According to hybrid DFT (HSE06), Na3YBr6 (space group P21/c) has a calculated band gap Eg of 5.54 eV.